Computed values

crystal & space group & system & method & remark & net magnetic moment μ [μB/atom] \\
\hline
URhIn & P$\bar{6}$2m & - & PBEsol+SOC & - & 0.50 \\
Cu2MnSiS3Se & Cm & on the lattice of Cu2CdSiS3Se & revTPSS & - & 0.62 \\
Ti$_3$PbO & Pm$\bar{3}$m & on the lattice of Ti3SnO & MS-B86bl & - & 0.64 \\
PdFeOTe & Pmmn & spins parallel & PBEsol & - & 0.77 \\
SrCaZrVO$_6$ & F$\bar{4}$3m & - & r2SCAN & - & 0.10 \\
TiWRuCo3 & R3m & - & r2SCAN & - & 0.91 \\
LaCeNi$_2$Bi$_2$ & P$\bar{4}$m2 & - & v2-sregTM & - & 0.15 \\
CaRhF$_6$ & R$\bar{3}$ & - & optPBE-vdW & - & 0.12 \\
BiVF$_6$ & Fm$\bar{3}$m & - & TPSS & - & 0.25 \\
Pt10NiPd & Cm & - & PBEsol & - & 0.20 \\
CaInVF$_6$ & P312 & +2% uniaxial strain along [0001] & LDA+U & - & 0.22 \\
Ce$_2$GeCl$_2$ & P$\bar{3}$m1 & - & PBEsol+SOC & - & 0.35 \\
Li$_2$InNiF$_8$ & Cmmm & at 6 GPa & PBEsol & - & 0.08 \\
Sc$_2$TiVO$_6$ & R3 & - & PBEsol & not the ground state & 0.30 \\
Cr2Fe & Cmcm & - & PBEsol & - & 0.60 \\
AmOBr (americium oxybromide) & - & sheet, +0.75% biaxial strain in its plane & r2SCAN & - & 2.00 \\
Co$_3$Si & Fm$\bar{3}$m & - & WC & - & 0.93 \\
Fe$_3$SnGe & R$\bar{3}$m & spins 120° order & r2SCAN & - & 0.00 \\
FeMnPt$_3$Ni & P4mm & - & PBEsol & not the ground state & 1.18 \\
C$_6$H$_{15}$Cl$_3$CuN$_2$O & Pna2$_1$ & at 1.5 GPa & B1WC & - & 0.04 \\
CoTi$_2$O$_4$ & Fd$\bar{3}$m & - & LDA & - & 0.23 \\
RuSi3O8 & Immm & - & PBEsol & - & 0.14 \\
IrCr2SbO8 & Cmmm & on the lattice of IrCr2BiO8 & r2SCAN & doubtful & 0.33 \\
Cr3GaC2 & P63/mmc & +0.5% uniaxial strain along [11-20] & PBEsol & - & 0.24 \\
Co6SnTeSe & I4mm & spins ferromagnetic & HSE06 & - & 0.67 \\
Cr4AgZnSe8 & F-43m & - & r2SCAN & - & 0.81 \\
TaCo & Pm$\bar{3}$m & -2% biaxial strain in the (001) plane & SOGGA & not the ground state & 0.54 \\
Y2Ir2Co & Immm & at 15 GPa & r2SCAN & - & 0.38 \\
MnGe$_3$S$_2$Te$_2$ & R$\bar{3}$m & - & Hartree-Fock & - & 0.62 \\
Sn2Cr3Te8 & C2/m & - & M06-SX & - & 0.69 \\
rutile vanadium dioxide & P4$_2$/mnm & - & PBEsol & - & 0.33 \\
Co$_4$PtPd$_2$Ni$_3$ & P4mm & at 15 GPa & HSE06 & doubtful: the run may have ended in a false, metastable or unconverged electronic or spin state & 1.08 \\